{"compound": "tetragonal BaTiO3", "system": "platinum replacing barium", "method": "DD-RSH-CAM", "remark": "the perfect host is probably unstable at 0 K", "d_NN(Pt–O) at q = +6 [Å]": 1.91, "magnitude of the Pt displacement from its lattice site for defect charge +6 [Å]": 0.95, "d_NN(Pt–O) at q = +5 [Å]": 1.92, "magnitude of the Pt displacement from its lattice site for defect charge +5 [Å]": 0.92, "d_NN(Pt–O) at q = +1 [Å]": 1.91, "magnitude of the Pt displacement from its lattice site for defect charge +1 [Å]": 1.44}